We ran rev-vdW-DF2//r2SCAN+rVV10 on the reaction GeCl3* + H* → GeCl2* + HCl(g) (elimination from an adsorbed fragment; the group's Cl leaves with the other site's H) at neighbouring atoms of two dimers in one row (Ge-GeCl3 and Ge-H) on otherwise H-covered Ge(001)-2×1 (2.56 nm² cell) (remark: not checked against measurements; its electronic state is in doubt; the path's product lies well above the lowest) and found that its reverse barrier (from the adsorbed products) is -0.03 eV.

When tungsten on the silicon site near the SiO2/Si3N4 interface (1.2 Å into the amorphous SiO2 from interface 2, at a site bonded to 1 N + 3 O) is calculated with HSE06 (remark: one site in one model), the net spin moment (charge state -2) is 0.00 μB, the length of the W atom's shortest bond, to N (charge state -2) is 1.721 Å and the intrinsic atomic orbital (IAO) charge of the W atom (charge state -2) is 1.49 e.

When an O atom (bonded to C and Ru) of intact adsorbed Ru(acac)3 on clean (110) surface of molybdenum (coverage 0.65 per nm²) is calculated with r2SCAN on r2SCAN+rVV10 geometries (remark: partly dissociated, with a bond stretched by over 18%; at best metastable, as a reacted form is lower; a charge-transfer final state, so the main line may lie higher), the Bader charge of O (with the core hole, counting its charge) is -0.73 e and the adsorbate's gain of Bader electrons with the core hole (which overstates the charge transfer) is 0.93.

We ran r2SCAN on HSE06 geometries on Tc on Ga's site in wurtzite GaN [P63mc] (charge +2, spin 1, about C3v symmetry, nucleus: Tc with 4 N at 1.90 to 1.92 Å, part of the defect and with the most spin) (remark: transition-metal guests' couplings missed their lab check; the orbital term is left out, and may be large) and found that its isotropic ⁹⁹Tc hyperfine coupling a is -242 MHz and its axial ⁹⁹Tc hyperfine coupling b (A∥ = a + 2b) is 9.44 MHz.

When an In atom (bonded to 6 O; 3.43 Å from the defect) at interstitial H (charge +1; as a hydroxyl; nearest metals Ga at 2.4 Å, In at 2.6 Å, In at 2.7 Å, In at 2.8 Å and In at 3.1 Å) in a-In-Ga-O (cation ratio In:Ga = 3:1) is calculated with HSE06 on r2SCAN geometries (remark: such values missed their lab check, which had only other elements; a learned potential made the glass), the quadrupole coupling C_Q of ¹¹⁵In is 172 MHz.

When Si–N bond cleavage by aqueous HF2⁻ in the silicon nitride cluster model SiF3-N(SiH3)2 (6 further explicit waters, etchant at 1 mol/L, an alternative to the lowest path found, associative path) is calculated with ωB97M-V/SMD//B3LYP-D4 (remark: this method missed its lab check; rough, as a constrained structure stands in for a saddle; ωB97M-V's Si-N barriers are far below those from measured etch rates), the Gibbs energy barrier at 25 °C (largest rise from the reactants or any minimum reached first) is 38.2 kJ/mol.

When the Sc_Si–V_Si complex in 4H-SiC [#186] (on the hexagonal site of Si and the quasi-cubic site of Si, net spin 3 μB at charge -2 and 2 μB at charge -3) is calculated with HISS (remark: the same atoms are lower as another defect; the spin is unsure; the pair isn't bound at some charges; such values missed their lab check), the emission width at 0 K (hole capture at charge -3) is 0.34 eV.

When the Sn_Ga–O_i complex in beta-Ga2O3 [#12] (charge 0, spin 1/2, on the Ga site with 6 O at a mean 2.00 Å, about C1 symmetry, nucleus: O with 2 Ga at 2.01 to 2.22 Å, 2 O at 2.11 to 2.15 Å and 1 Sn at 2.20 Å, part of the defect and with the most spin) is calculated with HSE06 (remark: this charge is never the stable one), the net p spin on the atom (in its PAW sphere) is 0.580 electrons.